Simulation summary

crystal  space group  case  functional  result
Ti2CN  Cmmm  +2.4% shear deformation between [001] and [100]  r2SCAN  mean distance to the nearest neighbour 2.126 Å; shortest distance from N to its first shell of neighbours 2.129 Å; longest distance from N to its first shell of neighbours 2.173 Å
Na2V3S6Te  P-62m  +3.38% shear strain between [0001] and [1-100]  r2SCAN  mean distance to the nearest neighbour 2.446 Å; shortest distance from Te to its first shell of neighbours 2.765 Å; longest distance from Te to its first shell of neighbours 2.765 Å
CZTSe (Cu2ZnSnSe4)  I-42m  +1.5% biaxial strain parallel to (100), zero out-of-plane strain  PBE  mean distance to the nearest neighbour 2.489 Å; shortest distance from Zn to its first shell of neighbours 2.533 Å; longest distance from Zn to its first shell of neighbours 2.533 Å
aluminium phosphide (AlP)  R-3m  with the lattice vectors of GaP  PBE  mean distance to the nearest neighbour 2.304 Å; mean distance from the Al site to its 4 nearest neighbours 2.433 Å
ZrSnS4  -  2D sheet  PBEsol  mean distance to the nearest neighbour 2.547 Å; height between the outermost atoms 2.932 Å; lattice constant a 3.628 Å; lattice constant b 6.379 Å; mean distance from the Zr site to its 6 nearest neighbours 2.566 Å
AuCd  Pm-3m  on the lattice of AuZn  PBEsol  mean distance to the nearest neighbour 2.710 Å; mean distance from the Cd site to its 8 nearest neighbours 2.710 Å
ordered Si0.125Ge0.875  Pmm2  +0.75% shear deformation between [100] and [010]  PBE  mean distance to the nearest neighbour 2.465 Å; shortest distance from Si to its first shell of neighbours 2.439 Å; longest distance from Si to its first shell of neighbours 2.451 Å
Mg2TiSnO6  R3  -3.6% biaxial strain parallel to (10-10), zero out-of-plane strain  PBEsol  mean distance to the nearest neighbour 1.928 Å; shortest distance from Sn to its first shell of neighbours 1.976 Å; longest distance from Sn to its first shell of neighbours 2.151 Å
TiAu  Pm-3m  on the lattice of TiZn  PBE  mean distance to the nearest neighbour 2.724 Å; mean distance from the Au site to its 8 nearest neighbours 2.724 Å
Cu6InSn  P4/mmm  with the lattice vectors of Ag6InSn  PBE  mean distance to the nearest neighbour 2.984 Å; mean distance from the Cu site to its 12 nearest neighbours 3.007 Å
ordered TiS1.5Se0.5  P3m1  with the lattice vectors of Zr2S3Se  PBE+D3(BJ)  mean distance to the nearest neighbour 2.497 Å; mean distance from the Ti site to its 6 nearest neighbours 2.512 Å
Zr3Ga2  P4/mbm  +1.5% biaxial strain parallel to (001), zero out-of-plane strain  PBEsol  mean distance to the nearest neighbour 2.721 Å; shortest distance from Zr to its first shell of neighbours 2.780 Å; longest distance from Zr to its first shell of neighbours 3.278 Å
PtPdGeSi  Pmc21  on the lattice of PtNiGeSi  PBEsol  mean distance to the nearest neighbour 2.393 Å; mean distance from the Pd site to its 10 nearest neighbours 2.597 Å
Pt3NiGe2Si2  Pm  +1.5% shear strain between [010] and [100]  PBEsol  mean distance to the nearest neighbour 2.409 Å; shortest distance from Ge to its first shell of neighbours 2.421 Å; longest distance from Ge to its first shell of neighbours 2.830 Å
InAl2P2Sb  P3m1  with the lattice vectors of InAl2P2As  PBEsol  mean distance to the nearest neighbour 2.373 Å; mean distance from the Sb site to its 4 nearest neighbours 2.578 Å
ZnTe  F-43m  +2.4% biaxial strain in the (001) plane, other dimensions held  PBE  mean distance to the nearest neighbour 2.719 Å; shortest distance from Zn to its first shell of neighbours 2.719 Å; longest distance from Zn to its first shell of neighbours 2.719 Å